{"compound": "Na3P(10-11)/ferroelectric orthorhombic HfO2(100) interface", "method": "r²SCAN+rVV10", "work of separation [J/m^2]": 0.73, "shortest nearest-neighbor distance across the interface [Å]": 2.31, "interfacial dipole energy [eV]": -1.70}
{"compound": "S in place of Ge at the interface of NiGe(010) on Ge(001)", "system": "0.78×10¹⁴ per cm²", "method": "DFT (r2SCAN)", "remark": "the Fermi level reaches a band edge; an idealized interface; this method failed its lab check", "n-type SBH modulation by the interfacial dopant, relative to the undoped contact [eV]": 0.00}
{"compound": "NiSi2(110) contact to Si(110) with nitrogen substituted for silicon at the interface", "system": "1.59×10¹⁴ per cm²", "method": "hybrid DFT (HSE06)", "remark": "another sort of site lies lower; a lone dopant may differ; an idealized interface; the same calculation in r2SCAN failed its lab check", "electron Schottky barrier height [eV]": 0.65, "p-type SBH [eV]": 0.50}
{"compound": "single-layer MoSe2 in contact with TiS2", "method": "r²SCAN+rVV10", "unrelaxed interfacial cleavage energy [J/m^2]": 0.299, "equilibrium interlayer distance d_eq [Å]": 3.316, "WF of the contact [eV]": 5.943, "sheet-induced vacuum level shift [eV]": -0.400}